K4ZnPAs (Cm, No. 8) | DFT (PBEsol) | V/N 34.5 Å³/atom